Computed values

HgGa2Se2Te2 in C2, Sb substituting for Te, 1 in 10 by DFT-LDA -> net spin moment of the cell 0.969 μB, largest spin moment on one atom 0.547 μB
LaNbO4 in I41/a, Al substituting for Nb, 1 in 8 by DFT (r2SCAN) -> net spin moment of the cell 2 μB, largest spin moment on one atom 0.374 μB
AlB₄Ga₃N₈ in P3m1, point defect Si_B (site 2 of 4), 25% Si by TASK (remark: doubtful) -> net spin moment of the cell 0.980 μB
zinc-blende beryllium sulfide in F-43m, point defect Bi_Be, 12.5% Bi by BEEF-vdW (remark: doubtful) -> net spin moment of the cell 0.376 μB, largest spin moment on one atom 0.083 μB
CaCr₂O₈Sr in I-4m2, point defect Fᵢ⁰, 36-atom cell by DFT (PBEsol) -> net spin moment of the cell 1 μB, largest spin moment on one atom 0.404 μB
magnesium orthosilicate in P-3m1, point defect Mn_Mg (site 1 of 2), 1 in 12 by GAM -> net spin moment of the cell 5 μB, largest spin moment on one atom 4.631 μB
F₆MgMnRb₂ in P4/mmm, point defect Zn_Mg, 1 in 4 by DFT (r2SCAN) (remark: not the ground state) -> net spin moment of the cell 20 μB, largest spin moment on one atom 4.405 μB
corundum-type In2O3 in R-3c, Li substituting for In, 6.25% Li by vdW-DF-cx -> net spin moment of the cell 2 μB, largest spin moment on one atom 0.182 μB
B₂Ba₂O₆Sr in C2/m, point defect Liᵢ⁰, 33-atom cell by r2SCAN+D4 -> net spin moment of the cell 1 μB, largest spin moment on one atom 0.065 μB
černýite (copper cadmium tin sulfide), point defect Gd_Cd, 1 in 4 by DFT (PBEsol) (remark: doubtful) -> net spin moment of the cell 6.573 μB, largest spin moment on one atom 6.832 μB
Hf4FeIr3 in I4/mmm, neutral Ir vacancy (8-fold site), 32-atom cell by r2SCAN+rVV10 (remark: doubtful) -> net spin moment of the cell 5.014 μB
SSe₂Zn₃ in I-4m2, point defect As_Se, 1 in 10 by DFT-LDA (remark: doubtful: the moment doesn't fit the electron count, so bands are partly filled on this k-mesh) -> net spin moment of the cell 0.864 μB, largest spin moment on one atom 0.296 μB
LiAlSe2 in Pna21, neutral Al vacancy, 32-atom cell by DFT-LDA -> net spin moment of the cell 1 μB, largest spin moment on one atom 0.370 μB
KNa2VO4 in I-42m, Ba substituting for Na, 1 in 8 by DFT (r2SCAN) -> net spin moment of the cell 1 μB, largest spin moment on one atom 0.202 μB
zirconium diiodide, point defect V_Zr⁰ in a sheet, 36-atom cell by DFT (PBEsol) -> net spin moment of the cell 2 μB, largest spin moment on one atom 0.305 μB
AsCuSe₂ in Pnma, point defect Mn_Cu, 12.5% Mn by rVV10 (remark: doubtful: the moment doesn't fit the electron count, so bands are partly filled on this k-mesh) -> net spin moment of the cell 4.917 μB, largest spin moment on one atom 4.067 μB
La2VPt3Si4 in P-4m2, Zn substituting for Si (site 2 of 3), 1 in 16 by DFT (r2SCAN) (remark: doubtful) -> net spin moment of the cell 8.68 μB
Cu₃O₈P₂ in R3, point defect Ge_P (site 2 of 2), 1 in 4 by DFT (PBEsol) (remark: not the ground state) -> net spin moment of the cell 3 μB, largest spin moment on one atom 0.585 μB
Ba₃NaNbO₆ in R-3c, point defect V_Nb⁰, 44-atom cell by r2SCAN+D3(BJ)-ATM -> net spin moment of the cell 5 μB, largest spin moment on one atom 0.765 μB
Ni3In in P63/mmc, Si substituting for Ni, 1 in 18 by hybrid DFT (HSE06) (remark: doubtful) -> net spin moment of the cell 7.87 μB
LiInS2 in Pna21, neutral In vacancy, 32-atom cell by DFT (PBEsol) -> net spin moment of the cell 1 μB, largest spin moment on one atom 0.350 μB
cation-ordered rock-salt lithium orthoniobate, point defect Si_Li, 1 in 12 by PBEsol+SOC -> net spin moment of the cell 0.997 μB, largest spin moment on one atom 0.406 μB, largest orbital moment on one atom, in size 0.020 μB
Br₄Cl₂Cs₂Po in I4/mmm, point defect Sb_Po, 1 in 4 by DFT (r2SCAN) -> net spin moment of the cell 1 μB, largest spin moment on one atom 0.185 μB
BiCuO₂ in P-1, point defect Ni_Cu (site 2 of 2), 1 in 6 by r2SCAN+rVV10 -> net spin moment of the cell 1 μB, largest spin moment on one atom 0.923 μB
NiPd₂Sc in P4/mmm, point defect V_Ni⁰, 32-atom cell by DFT (r2SCAN) (remark: doubtful) -> net spin moment of the cell 2.503 μB
Ca2RuAgO6 in R3, neutral Ru vacancy, 40-atom cell by DFT (r2SCAN) -> net spin moment of the cell 2 μB, largest spin moment on one atom 0.470 μB
corundum-type gallium oxide, point defect Re_Ga, 1 in 16 by DFT (r2SCAN) -> net spin moment of the cell 2.074 μB
BiCo₂MgO₆ in R3, point defect Co_Mg⁰, 40-atom cell by hybrid DFT (HSE06) -> net spin moment of the cell 4.948 μB, largest spin moment on one atom 2.751 μB
ilmenite zinc metastannate, point defect Ru_Zn, 1 in 8 by DFT (PBEsol) -> net spin moment of the cell 0.075 μB, largest spin moment on one atom 0.100 μB
InIrMg₂O₆ in R3, point defect Irᵢ⁰, 40-atom cell by r2SCAN+rVV10 (remark: not the ground state) -> net spin moment of the cell 3 μB, largest spin moment on one atom 0.697 μB
okayamalite (B₂Ca₂O₇Si), point defect Bi_Ca, 1 in 8 by r2SCAN+D3(BJ) -> net spin moment of the cell 1 μB, largest spin moment on one atom 0.213 μB
Cl₆MnNa₂Pb in R3, point defect V_Na⁰ (site 1 of 2), 30-atom cell by DFT (PBEsol) -> net spin moment of the cell 14 μB, largest spin moment on one atom 4.402 μB